First-principles data

Task: estimate the PET-OMAD, anharmonic (SCPH), static frequency at 300 K, on a structure that the potential relaxed and DFT didn't result for Zr₅Al₂C₃ (R-3m, no. 166) (temperature: 300).
Answer: static frequency of the lowest-lying zone-centre optic mode at 300 K by SCPH with a machine-learning interatomic potential 57 cm⁻¹